Relaxed structures from a DFT study of the As vacancy at the As core of the perfect 60° dislocation in GaAs (F-43m)

They can include metastable forms and reference structures, such as a clean host or a free molecule. Learned potentials proposed many of the starting structures, and made any amorphous part.

The defect in the dipole's cell (As287Ga288, charge +1), relaxed in r2SCAN:
575
Lattice="18.9511 -19.7375 -0.8986 22.6495 19.7375 0.508 0 0 16.0337" pbc="T T T"
As 24.822 -0.437 -0.217
As 23.012 -3.713 0.026
Ga 18.326 -2.875 0.017
Ga 25.318 -2.873 0.025
As 16.08 -3.733 0.112
As 20.654 -16.865 0.208
Ga 23.038 -16.049 0.222
As 23.197 -13.579 0.244
As 25.612 -10.296 0.244
Ga 20.927 -9.456 0.229
As 20.871 -6.994 0.173
As 27.955 -6.923 0.215
Ga 16.257 -6.177 0.236
Ga 23.179 -6.177 0.152
As 30.333 -3.435 0.194
Ga 16.13 -16.031 0.264
As 16.278 -13.576 0.324
Ga 25.561 -12.792 0.274
Ga 18.582 -12.739 0.266
As 18.621 -10.282 0.27
Ga 27.952 -9.441 0.281
Ga 30.296 -5.99 0.278
Ga 14.063 -9.467 0.388
As 13.998 -7.039 0.4
Ga 11.652 -2.972 0.441
As 11.029 -0.613 0.404
As 11.781 -10.28 0.505
Ga 32.874 -2.735 0.493
Ga 9.464 -6.417 0.591
As 9.483 -4.009 0.641
As 7.147 -7.071 0.699
As 40.426 -0.435 0.654
As 33.507 -0.315 0.732
Ga 7.904 0.355 0.735
Ga 35.918 0.451 0.686
Ga 5.13 -2.91 0.814
As 36.467 2.875 0.831
Ga 1.198 0.44 1.044
Ga 32.143 3.968 1.002
Ga 34.445 7.048 0.955
As 5.613 -0.483 1.066
As 29.908 3.107 1.139
As 32.134 6.358 1.053
Ga 29.809 10.257 1.147
As 8.833 2.637 1.167
Ga 27.563 7.062 1.232
As 27.517 9.482 1.245
Ga 11.419 3.441 1.305
As 11.321 5.99 1.275
Ga 13.665 6.924 1.343
As 13.657 9.445 1.285
Ga 22.969 10.275 1.344
Ga 25.31 13.575 1.319
Ga 25.448 3.736 1.414
As 18.413 6.155 1.414
As 25.314 6.181 1.351
Ga 20.718 6.982 1.405
As 20.667 9.443 1.374
Ga 16.004 10.274 1.354
As 23.011 12.731 1.369
As 16.059 12.762 1.355
Ga 18.418 13.56 1.393
As 25.464 16.027 1.397
As 16.268 2.844 1.481
As 23.213 2.856 1.51
Ga 18.57 3.691 1.502
As 18.612 16.025 1.451
Ga 20.984 16.866 1.455
As 14.393 -0.494 1.667
Ga 16.653 0.392 1.704
Ga 23.618 0.418 1.743
As 21.361 -0.442 1.768
As 28.274 -0.358 1.781
As 19.512 -3.714 2.04
Ga 21.791 -2.884 2
As 26.602 -3.659 2.073
Ga 14.911 -2.893 2.098
Ga 28.947 -2.771 2.127
Ga 30.272 0.902 2.068
Ga 19.547 -16.025 2.223
Ga 22.044 -12.742 2.244
As 22.095 -10.275 2.234
Ga 24.425 -9.463 2.233
As 17.413 -7.005 2.235
As 24.388 -6.985 2.171
Ga 19.695 -6.17 2.168
Ga 26.713 -6.139 2.195
As 17.209 -16.88 2.254
As 19.713 -13.565 2.262
Ga 15.182 -12.721 2.342
As 29.12 -10.313 2.304
Ga 17.481 -9.453 2.278
As 31.474 -6.881 2.313
As 15.196 -10.284 2.374
Ga 12.855 -6.236 2.419
As 12.723 -3.814 2.436
Ga 10.631 -9.515 2.531
Ga 33.853 -6.116 2.455
As 34.012 -3.632 2.503
As 10.6 -7.107 2.59
Ga 36.448 -2.856 2.564
Ga 6.03 -6.273 2.725
Ga 8.358 -3.507 2.682
As 36.974 -0.426 2.679
Ga 39.358 0.425 2.67
As 6.032 -3.831 2.836
Ga 32.576 0.732 2.78
Ga 35.468 3.795 2.855
As 35.542 6.218 2.937
As 2.275 -0.425 3.031
As 33.178 3.087 2.975
As 5.22 2.814 3.12
Ga 7.661 3.555 3.141
Ga 30.998 7.111 3.08
As 30.961 9.515 3.135
Ga 4.676 0.368 3.166
Ga 28.764 3.899 3.161
As 7.782 6.066 3.181
As 28.72 6.307 3.221
Ga 10.149 6.9 3.249
As 24.101 9.443 3.342
Ga 12.491 10.328 3.266
Ga 26.382 10.278 3.266
As 26.385 12.711 3.31
As 12.713 2.76 3.382
As 26.601 2.911 3.424
Ga 15.038 3.663 3.448
As 14.9 6.144 3.372
As 21.883 6.155 3.415
Ga 17.226 6.98 3.405
Ga 24.161 6.997 3.359
As 17.186 9.455 3.367
Ga 19.513 10.269 3.379
As 19.567 12.734 3.394
Ga 21.893 13.564 3.386
As 22.083 16.022 3.447
Ga 24.413 16.888 3.428
As 19.771 2.859 3.534
Ga 22.045 3.701 3.5
As 10.907 -0.709 3.637
Ga 13.12 0.303 3.612
As 17.895 -0.44 3.744
Ga 20.159 0.412 3.731
Ga 27.043 0.495 3.732
As 24.822 -0.435 3.791
As 23.013 -3.712 4.032
Ga 18.331 -2.875 4.023
Ga 25.319 -2.872 4.033
As 16.088 -3.739 4.105
As 20.664 -16.868 4.212
Ga 23.049 -16.036 4.217
As 23.199 -13.569 4.245
As 25.613 -10.289 4.245
Ga 20.928 -9.455 4.235
As 20.871 -6.994 4.179
As 27.956 -6.92 4.224
Ga 16.261 -6.182 4.238
Ga 23.179 -6.176 4.158
As 30.334 -3.433 4.203
Ga 16.129 -16.03 4.27
As 16.278 -13.575 4.331
Ga 25.563 -12.783 4.267
Ga 18.583 -12.738 4.272
As 18.622 -10.281 4.276
Ga 27.953 -9.437 4.29
Ga 30.298 -5.988 4.287
Ga 14.064 -9.468 4.392
As 14 -7.041 4.397
Ga 11.598 -2.902 4.44
As 11.781 -10.279 4.509
Ga 32.875 -2.734 4.502
Ga 9.441 -6.343 4.61
As 7.14 -7.049 4.718
As 9.439 -3.912 4.728
As 40.434 -0.433 4.664
As 33.506 -0.315 4.741
Ga 35.917 0.451 4.695
As 36.467 2.874 4.839
Ga 5.101 -2.805 4.884
As 5.961 -0.543 4.983
Ga 1.212 0.43 5.048
Ga 32.142 3.969 5.01
Ga 34.444 7.049 4.961
As 29.907 3.108 5.148
As 32.133 6.359 5.061
Ga 9.64 0.53 5.216
As 9.026 2.875 5.168
Ga 27.564 7.07 5.244
Ga 29.811 10.275 5.162
Ga 11.467 3.637 5.321
As 11.375 6.12 5.289
As 13.679 9.487 5.295
As 27.52 9.491 5.257
Ga 25.314 13.574 5.339
Ga 25.449 3.74 5.423
As 18.414 6.159 5.426
As 25.316 6.185 5.36
Ga 13.708 6.986 5.355
Ga 20.718 6.984 5.416
As 20.668 9.444 5.385
Ga 16.021 10.297 5.363
Ga 22.97 10.276 5.355
As 23.015 12.73 5.38
As 16.069 12.779 5.364
Ga 18.427 13.569 5.403
As 25.475 16.017 5.408
As 16.272 2.849 5.499
As 23.214 2.858 5.52
Ga 18.574 3.695 5.517
As 18.62 16.031 5.461
Ga 20.993 16.87 5.466
As 14.441 -0.513 5.627
Ga 16.682 0.401 5.702
As 21.363 -0.442 5.775
As 28.273 -0.357 5.79
Ga 23.62 0.419 5.752
As 19.515 -3.716 6.046
Ga 21.793 -2.884 6.007
As 26.601 -3.657 6.081
Ga 14.919 -2.918 6.089
Ga 28.947 -2.77 6.136
Ga 30.271 0.903 6.077
Ga 19.549 -16.024 6.219
Ga 22.046 -12.739 6.248
As 22.095 -10.273 6.241
Ga 24.426 -9.461 6.239
As 17.414 -7.006 6.24
As 24.388 -6.984 6.178
Ga 19.696 -6.171 6.175
Ga 26.713 -6.137 6.204
As 17.209 -16.878 6.259
As 19.715 -13.564 6.267
Ga 15.183 -12.721 6.348
As 29.122 -10.297 6.32
Ga 17.483 -9.454 6.285
As 31.476 -6.875 6.324
As 15.196 -10.284 6.379
Ga 12.852 -6.23 6.405
As 12.716 -3.807 6.399
Ga 10.628 -9.503 6.526
Ga 33.854 -6.113 6.465
As 34.013 -3.629 6.513
As 10.595 -7.093 6.582
Ga 36.449 -2.854 6.572
As 36.974 -0.425 6.687
Ga 39.358 0.426 6.675
Ga 6.06 -6.208 6.755
As 6.121 -3.776 6.836
Ga 8.406 -3.058 6.777
Ga 32.576 0.732 6.789
Ga 4.777 0.351 6.923
Ga 35.468 3.795 6.863
As 35.542 6.219 6.943
As 2.335 -0.429 7.016
As 33.178 3.088 6.982
As 5.26 2.815 7.082
Ga 30.998 7.114 7.088
As 30.962 9.517 7.143
As 9.117 -0.711 7.181
Ga 7.695 3.606 7.163
Ga 28.764 3.9 7.17
As 7.784 6.103 7.173
As 28.721 6.308 7.23
Ga 10.15 6.922 7.273
Ga 12.494 10.335 7.28
Ga 26.391 10.3 7.279
As 26.416 12.736 7.325
As 12.694 2.735 7.355
As 26.601 2.912 7.433
As 14.897 6.138 7.383
As 21.887 6.16 7.425
Ga 17.222 6.977 7.419
Ga 24.165 7.005 7.369
As 17.185 9.454 7.376
As 24.111 9.454 7.351
Ga 19.513 10.27 7.39
As 19.569 12.735 7.404
Ga 21.896 13.567 7.395
Ga 24.426 16.892 7.428
Ga 13.157 0.25 7.525
As 19.774 2.859 7.545
Ga 15.015 3.651 7.465
Ga 22.047 3.704 7.51
As 22.093 16.024 7.457
Ga 20.161 0.411 7.739
Ga 27.043 0.496 7.742
As 17.898 -0.441 7.753
As 24.822 -0.435 7.8
As 23.013 -3.714 8.042
Ga 18.33 -2.877 8.027
Ga 25.318 -2.872 8.042
As 16.087 -3.745 8.11
As 20.669 -16.866 8.206
Ga 23.058 -16.052 8.184
As 23.203 -13.578 8.242
Ga 20.929 -9.456 8.243
As 20.871 -6.994 8.188
As 27.955 -6.915 8.235
Ga 16.26 -6.187 8.243
Ga 23.18 -6.179 8.168
As 30.334 -3.431 8.212
Ga 16.13 -16.028 8.276
As 16.278 -13.573 8.338
Ga 25.561 -12.773 8.269
Ga 18.584 -12.738 8.278
As 18.622 -10.282 8.284
As 25.611 -10.281 8.254
Ga 27.952 -9.43 8.303
Ga 30.298 -5.985 8.298
Ga 14.063 -9.464 8.393
As 13.996 -7.038 8.393
As 11.779 -10.273 8.507
Ga 11.656 -3.039 8.464
Ga 32.875 -2.733 8.51
As 11.173 -0.673 8.506
Ga 9.455 -6.359 8.62
As 7.152 -7.056 8.727
As 9.457 -3.97 8.719
As 40.449 -0.435 8.658
As 33.507 -0.314 8.75
Ga 35.918 0.452 8.703
As 36.468 2.876 8.846
Ga 5.163 -2.858 8.877
As 5.717 -0.437 9.044
Ga 1.234 0.434 9.016
Ga 32.143 3.969 9.018
Ga 34.443 7.054 8.964
Ga 8.115 0.392 9.098
As 32.134 6.358 9.068
As 8.847 2.771 9.187
As 29.908 3.107 9.155
Ga 29.81 10.274 9.17
Ga 11.386 3.476 9.318
As 11.327 6.019 9.291
Ga 27.564 7.069 9.252
As 13.662 9.456 9.303
As 27.52 9.489 9.266
Ga 25.323 13.588 9.345
Ga 25.448 3.739 9.432
As 18.415 6.158 9.436
As 25.316 6.184 9.369
Ga 13.665 6.938 9.36
Ga 20.719 6.986 9.425
As 20.671 9.446 9.393
Ga 16.007 10.28 9.371
Ga 22.974 10.281 9.364
As 23.022 12.738 9.389
As 16.062 12.767 9.373
Ga 18.421 13.563 9.41
As 25.495 16.04 9.418
As 16.268 2.842 9.507
As 23.214 2.858 9.529
Ga 18.569 3.693 9.525
As 18.618 16.027 9.468
Ga 20.991 16.869 9.468
As 14.46 -0.528 9.622
Ga 16.691 0.395 9.719
As 21.361 -0.443 9.786
As 28.273 -0.358 9.799
Ga 23.618 0.418 9.762
Ga 21.79 -2.885 10.016
As 19.511 -3.716 10.055
As 26.6 -3.658 10.092
Ga 14.933 -2.924 10.106
Ga 28.946 -2.77 10.146
Ga 30.271 0.902 10.087
Ga 19.552 -16.025 10.219
Ga 22.049 -12.747 10.25
As 22.095 -10.279 10.248
As 17.412 -7.007 10.249
As 24.387 -6.987 10.19
Ga 19.694 -6.172 10.184
Ga 26.712 -6.138 10.216
As 17.213 -16.878 10.263
As 19.716 -13.566 10.273
As 29.119 -10.314 10.325
Ga 17.481 -9.455 10.293
Ga 24.425 -9.466 10.252
As 31.473 -6.883 10.331
Ga 15.182 -12.718 10.356
As 15.193 -10.281 10.386
Ga 12.871 -6.273 10.434
As 12.756 -3.864 10.438
Ga 10.634 -9.52 10.538
Ga 33.851 -6.117 10.472
As 34.012 -3.632 10.52
As 10.609 -7.12 10.588
Ga 36.448 -2.855 10.577
As 36.981 -0.426 10.691
Ga 39.368 0.425 10.671
Ga 6.062 -6.217 10.753
As 6.151 -3.786 10.849
Ga 8.448 -3.094 10.772
Ga 32.577 0.732 10.797
Ga 35.469 3.798 10.869
As 35.541 6.222 10.948
As 2.268 -0.418 11.036
Ga 4.639 0.437 11.043
As 33.179 3.088 10.99
As 9.058 -0.731 11.074
As 5.211 2.86 11.112
Ga 30.998 7.108 11.096
As 30.964 9.51 11.149
Ga 7.647 3.637 11.171
Ga 28.764 3.897 11.178
As 7.764 6.119 11.19
As 28.72 6.305 11.237
Ga 10.143 6.897 11.271
Ga 12.488 10.325 11.286
Ga 26.39 10.298 11.285
As 26.416 12.735 11.33
As 12.68 2.709 11.36
As 26.6 2.91 11.441
As 14.885 6.128 11.387
As 21.886 6.159 11.433
Ga 17.213 6.971 11.424
Ga 24.164 7.004 11.377
As 17.18 9.447 11.383
As 24.11 9.453 11.359
Ga 19.509 10.266 11.397
As 19.566 12.732 11.411
Ga 21.893 13.565 11.401
Ga 24.418 16.887 11.432
Ga 13.155 0.241 11.511
Ga 15.001 3.644 11.465
Ga 22.045 3.703 11.518
As 22.086 16.024 11.463
As 19.772 2.858 11.553
As 17.898 -0.443 11.771
As 24.819 -0.436 11.81
Ga 20.16 0.411 11.753
Ga 27.041 0.494 11.75
Ga 18.334 -2.879 12.042
As 16.094 -3.746 12.13
As 23.01 -3.714 12.051
Ga 25.315 -2.872 12.051
As 20.647 -16.861 12.225
Ga 23.023 -16.031 12.217
As 20.868 -6.997 12.197
As 27.955 -6.924 12.243
Ga 23.177 -6.179 12.178
As 30.334 -3.435 12.22
Ga 16.134 -16.029 12.283
As 16.278 -13.572 12.346
As 23.192 -13.567 12.264
Ga 25.557 -12.782 12.295
Ga 18.585 -12.74 12.287
As 18.62 -10.282 12.294
As 25.609 -10.289 12.272
Ga 20.928 -9.46 12.252
Ga 27.953 -9.444 12.311
Ga 16.263 -6.188 12.257
Ga 30.296 -5.992 12.305
Ga 14.068 -9.476 12.413
As 14.007 -7.053 12.425
Ga 11.641 -3.013 12.448
As 11.12 -0.643 12.431
As 11.784 -10.285 12.52
Ga 32.875 -2.735 12.518
Ga 9.464 -6.388 12.619
As 7.155 -7.067 12.727
As 9.471 -4.006 12.72
As 40.426 -0.434 12.675
Ga 35.923 0.452 12.708
As 33.511 -0.315 12.756
Ga 5.141 -2.868 12.862
As 36.47 2.877 12.853
Ga 8.076 0.342 13.007
Ga 1.194 0.444 13.046
Ga 32.143 3.966 13.026
Ga 34.446 7.045 12.976
As 5.677 -0.45 13.059
As 32.135 6.355 13.076
As 8.82 2.733 13.168
As 29.908 3.104 13.163
Ga 29.81 10.264 13.174
Ga 11.364 3.454 13.317
As 11.319 6.001 13.295
Ga 27.563 7.065 13.259
As 13.657 9.447 13.31
As 27.519 9.485 13.272
Ga 25.318 13.58 13.348
Ga 25.448 3.737 13.439
As 18.409 6.153 13.442
As 25.315 6.182 13.376
Ga 13.657 6.927 13.366
Ga 20.715 6.982 13.432
As 20.666 9.443 13.401
Ga 16.002 10.274 13.378
Ga 22.97 10.277 13.37
As 23.017 12.734 13.395
As 16.058 12.762 13.38
Ga 18.417 13.56 13.417
As 25.481 16.033 13.422
As 16.259 2.838 13.509
As 23.214 2.856 13.536
Ga 18.562 3.688 13.53
As 18.612 16.025 13.475
Ga 20.984 16.867 13.476
As 14.427 -0.529 13.645
Ga 16.667 0.39 13.726
As 21.359 -0.443 13.798
As 28.274 -0.359 13.806
Ga 23.617 0.418 13.772
Ga 21.79 -2.885 14.027
As 19.512 -3.716 14.069
As 26.6 -3.659 14.098
Ga 14.926 -2.918 14.116
Ga 30.274 0.899 14.09
Ga 19.545 -16.023 14.244
As 24.387 -6.987 14.199
Ga 19.694 -6.172 14.195
Ga 26.712 -6.139 14.221
Ga 28.945 -2.772 14.153
As 17.207 -16.878 14.278
As 19.713 -13.564 14.287
Ga 22.044 -12.744 14.273
As 22.093 -10.277 14.262
As 29.117 -10.329 14.334
Ga 17.481 -9.453 14.306
Ga 24.424 -9.465 14.264
As 17.411 -7.004 14.265
As 31.472 -6.889 14.34
Ga 15.184 -12.723 14.368
As 15.196 -10.287 14.404
Ga 12.864 -6.25 14.444
As 12.735 -3.833 14.444
Ga 10.637 -9.533 14.55
Ga 33.849 -6.12 14.48
As 34.01 -3.635 14.528
As 10.613 -7.132 14.595
Ga 36.446 -2.857 14.587
Ga 6.056 -6.242 14.749
Ga 8.416 -3.128 14.73
As 36.973 -0.426 14.703
Ga 39.356 0.426 14.692
As 6.129 -3.81 14.832
Ga 32.578 0.731 14.804
Ga 35.469 3.795 14.88
As 9.047 -0.771 14.99
As 33.179 3.087 14.999
As 35.542 6.219 14.961
As 2.245 -0.423 15.053
Ga 4.609 0.429 15.056
As 5.193 2.846 15.126
Ga 30.998 7.105 15.104
Ga 7.642 3.578 15.174
Ga 28.764 3.895 15.186
As 7.767 6.077 15.212
As 28.72 6.303 15.245
As 30.964 9.506 15.156
Ga 10.143 6.877 15.279
Ga 12.486 10.317 15.293
Ga 26.387 10.29 15.291
As 26.408 12.726 15.336
As 12.683 2.7 15.361
As 26.6 2.909 15.449
As 14.884 6.125 15.394
As 21.884 6.156 15.44
Ga 17.213 6.969 15.432
Ga 24.162 7 15.384
As 17.178 9.445 15.391
As 24.107 9.448 15.366
Ga 19.507 10.264 15.404
As 19.561 12.73 15.418
Ga 21.888 13.561 15.408
Ga 24.406 16.88 15.44
Ga 15.004 3.643 15.472
Ga 22.045 3.701 15.524
As 22.077 16.02 15.47
Ga 13.125 0.23 15.552
As 19.771 2.857 15.558
As 17.882 -0.44 15.779
Ga 20.15 0.41 15.761
Ga 27.043 0.494 15.758
